BaSb2F12 (space group P-1), interstitial H | DD-RSH-CAM | (+/−) charge transition level above the VBM: 8.56 eV | (+/−) charge transition level below the CBM: 3.12 eV
Mg2GaPN4 (space group Pmn21), Mg-on-Ga antisite (Mg_{Ga}) | r2SCAN with HSE06 band edges (remark: further charges may be stable) | (0/−) charge transition level above the VBM: 0.85 eV | (0/−) charge transition level below the CBM: 3.19 eV
y-YPS, Al substituting for Si (Al_{Si}), site 2e at 0.15 0.25 0.57 | r2SCAN with HSE06 band edges (remark: further charges may be stable) | (0/−) charge transition level above the VBM: 1.62 eV | (0/−) charge transition level below the CBM: 5.45 eV
hexagonal perovskite Ba3MgSb2O9, Sb vacancy (V_{Sb}) | HSE06 | (0/−) charge transition level above the VBM: 1.59 eV | (0/−) charge transition level below the CBM: 3.23 eV | (−/2−) charge transition level above the VBM: 2.74 eV | (−/2−) charge transition level below the CBM: 2.07 eV | (2−/5−) charge transition level above the VBM: 2.80 eV | (2−/5−) charge transition level below the CBM: 2.02 eV
ordered In0.5Al0.5N (space group Pmc21), N vacancy (V_{N}), site 2a at 0 0.19 0.59 | HSE06 (remark: further charges may be stable) | (3+/+) charge transition level above the VBM: 0.37 eV | (3+/+) charge transition level below the CBM: 2.14 eV | (+/0) charge transition level above the VBM: 2.48 eV | (+/0) charge transition level below the CBM: 0.03 eV
strontium aluminum phosphide Sr3Al2P4 (space group C2/c), Al self-interstitial (Al_{i}) | DD-RSH-CAM | (0/−) charge transition level above the VBM: 2.00 eV | (0/−) charge transition level below the CBM: 0.18 eV
Ge3Sb2O9 (space group P63/m), O vacancy (V_{O}) | HSE06 (remark: From another starting structure this defect rearranged the whole cell, so a lower form exists, its energies are upper limits, and its levels may be wrong) | (0/−) charge transition level above the VBM: 3.69 eV | (0/−) charge transition level below the CBM: 0.78 eV | (−/2−) charge transition level above the VBM: 3.84 eV | (−/2−) charge transition level below the CBM: 0.64 eV
Tb3ONSe2 (space group C2/m), N vacancy | DD-RSH-CAM (remark: further charges may be stable; 4f levels left out) | (3+/2+) charge transition level above the VBM: 1.39 eV | (3+/2+) charge transition level below the CBM: 1.89 eV | (2+/+) charge transition level above the VBM: 2.03 eV | (2+/+) charge transition level below the CBM: 1.26 eV
ordered Mg0.5Zn0.5O (space group Pmc21), Al substituting for Mg (Al_{Mg}) | HSE06 | (+/0) charge transition level above the VBM: 3.77 eV | (+/0) charge transition level below the CBM: 0.08 eV
PbAs2O6 (space group P-31m), Mn substituting for As (Mn_{As}) | r2SCAN with HSE06 band edges (remark: further charges may be stable) | (−/2−) charge transition level above the VBM: 3.03 eV | (−/2−) charge transition level below the CBM: 0.83 eV
BiSe2 (space group C2/m), I on Se's site, site 4i at 0.35 0 0.39 | HSE06 | (+/0) charge transition level above the VBM: 1.03 eV | (+/0) charge transition level below the CBM: 0.00 eV
Te2SO7 (space group Pmn21), interstitial H atom (H_{i}) | HSE06 | (+/−) charge transition level above the VBM: 3.43 eV | (+/−) charge transition level below the CBM: 1.53 eV
Ca2ZrTiSi2O10 (space group P-1), Nb on Zr's site | DD-RSH-CAM (remark: further charges may be stable) | (+/0) charge transition level above the VBM: 4.82 eV | (+/0) charge transition level below the CBM: 2.12 eV
barium fluorotitanate (BaTiF6) (space group R-3m), Al substituting for Ti (Al_{Ti}) | DD-RSH-CAM (remark: further charges may be stable) | (+/0) charge transition level above the VBM: 2.80 eV | (+/0) charge transition level below the CBM: 7.80 eV | (0/−) charge transition level above the VBM: 3.92 eV | (0/−) charge transition level below the CBM: 6.68 eV
Sr4O(SeO3)Se2 (space group Pm), S substituting for O (S_{O}), site 1b at 0.67 0.5 0.33 | r2SCAN with HSE06 band edges | (+/0) charge transition level above the VBM: 0.84 eV | (+/0) charge transition level below the CBM: 2.51 eV
In6TeO12 (space group R-3), interstitial H | HSE06 | (+/0) charge transition level above the VBM: 2.86 eV | (+/0) charge transition level below the CBM: 0.01 eV